Computed values

r2SCAN gives F-43m GaP containing 3.9×10²⁰ cm⁻³ of O_P defects (1.56% of P sites) (periodic neutral impurities, r2SCAN lattice of the undoped host, spin-orbit coupling neglected) (remark: not checked against measurements) an energy of the conduction valley at L relative to the band edge (undoped host) of 0.184 eV, a change on doping in the energy of the conduction valley at L relative to the band edge of 0.001 eV, an energy of the conduction valley at Γ relative to the band edge (undoped host) of 0.486 eV and a change on doping in the energy of the conduction valley at Γ relative to the band edge of 0.042 eV. TASK on r²SCAN geometries gives F-43m GaP containing 7.7×10²⁰ cm⁻³ of Al_Ga defects (3.12% of Ga sites) (periodic neutral impurities, r2SCAN lattice of the undoped host, spin-orbit coupling neglected) (remark: not checked against measurements) an energy of the conduction valley at L relative to the band edge (undoped host) of 0.232 eV, a change on doping in the energy of the conduction valley at L relative to the band edge of 0.023 eV, an energy of the conduction valley at Γ relative to the band edge (undoped host) of 0.797 eV and a change on doping in the energy of the conduction valley at Γ relative to the band edge of 0.086 eV. HSE06 on r²SCAN geometries gives crystalline AlSb (F-43m) containing 6.25 O_Sb impurities per hundred Sb sites (1.1×10²¹ cm⁻³) (neutral-dopant supercell, cell held at the pristine r2SCAN+rVV10 lattice, point symmetry 3m at the site, spin-orbit coupling omitted) (remark: not checked against measurements) an energy of the conduction valley at L relative to the band edge (undoped host) of 0.191 eV and an energy of the conduction valley at Γ relative to the band edge (undoped host) of 0.524 eV. r2SCAN predicts that F-43m GaSb containing 5.5×10²⁰ cm⁻³ of Be_Ga defects (3.12% of Ga sites) (ordered neutral dopants, r2SCAN+rVV10 lattice parameters of the pristine host, spin-orbit coupling neglected) (remark: not checked against measurements) has an energy of the conduction valley at L relative to the band edge (undoped host) of 0.194 eV, a change on doping in the energy of the conduction valley at L relative to the band edge of -0.037 eV, an energy of the conduction valley at 0.81 of the way from Γ to X relative to the band edge (undoped host) of 0.557 eV and a change on doping in the energy of the conduction valley at 0.81 of the way from Γ to X relative to the band edge of -0.049 eV. TASK on r²SCAN geometries predicts that F-43m ZnTe containing 2.8×10²⁰ cm⁻³ of N_Te defects (1.56% of Te sites) (ordered neutral dopants, r2SCAN+rVV10 lattice parameters of the pristine host, spin-orbit coupling neglected) (remark: not checked against measurements) has an energy of the conduction valley at L relative to the band edge (undoped host) of 0.262 eV. r2SCAN predicts that F-43m GaSb containing 5.5×10²⁰ cm⁻³ of Sn_Ga defects (3.12% of Ga sites) (ordered neutral dopants, r2SCAN+rVV10 lattice parameters of the pristine host, spin-orbit coupling neglected) (remark: not checked against measurements) has an energy of the conduction valley at L relative to the band edge (undoped host) of 0.194 eV, a change on doping in the energy of the conduction valley at L relative to the band edge of -0.016 eV, an energy of the conduction valley at 0.81 of the way from Γ to X relative to the band edge (undoped host) of 0.557 eV and a change on doping in the energy of the conduction valley at 0.81 of the way from Γ to X relative to the band edge of -0.016 eV. LAK on r²SCAN geometries gives F-43m GaAs containing 6.9×10²⁰ cm⁻³ of Hg_Ga defects (3.12% of Ga sites) (periodic neutral impurities, r2SCAN lattice of the undoped host, spin-orbit coupling neglected) (remark: not checked against measurements) an energy of the conduction valley at L relative to the band edge (undoped host) of 0.269 eV and a change on doping in the energy of the conduction valley at L relative to the band edge of 0.021 eV. r2SCAN gives F-43m SiGe containing 7.3×10²⁰ cm⁻³ of Cd_Si defects (3.12% of Si sites) (non-SOC calculation, ordered alloy host at its undoped r2SCAN lattice constants, periodic neutral impurity array) (remark: not checked against measurements; its carriers are neither clearly free nor bound) an energy of the conduction valley at L relative to the band edge (undoped host) of 0.421 eV and a change on doping in the energy of the conduction valley at L relative to the band edge of 0.017 eV. HSE06 on r²SCAN geometries predicts that F-43m AlSb containing 5.4×10²⁰ cm⁻³ of Te_Sb defects (3.12% of Sb sites) (ordered neutral dopants, r2SCAN+rVV10 lattice parameters of the pristine host, spin-orbit coupling neglected) (remark: not checked against measurements) has an energy of the conduction valley at L relative to the band edge (undoped host) of 0.191 eV, a change on doping in the energy of the conduction valley at L relative to the band edge of 0.015 eV, an energy of the conduction valley at Γ relative to the band edge (undoped host) of 0.527 eV and a change on doping in the energy of the conduction valley at Γ relative to the band edge of -0.014 eV. TASK on r²SCAN geometries predicts that F-43m GaAs containing 3.4×10²⁰ cm⁻³ of Sb_As defects (1.56% of As sites) (periodic neutral impurities, r2SCAN lattice of the undoped host, spin-orbit coupling neglected) (remark: not checked against measurements) has an energy of the conduction valley at L relative to the band edge (undoped host) of 0.338 eV and a change on doping in the energy of the conduction valley at L relative to the band edge of -0.008 eV. TASK on r²SCAN geometries gives GaP (F-43m) with Si on 1.56% of the P sites (3.9×10²⁰ cm⁻³) (periodic array of neutral dopants, at the undoped r2SCAN lattice, no spin-orbit coupling) (remark: not checked against measurements) an energy of the conduction valley at L relative to the band edge (undoped host) of 0.232 eV, a change on doping in the energy of the conduction valley at L relative to the band edge of 0.005 eV, an energy of the conduction valley at Γ relative to the band edge (undoped host) of 0.797 eV and a change on doping in the energy of the conduction valley at Γ relative to the band edge of -0.011 eV.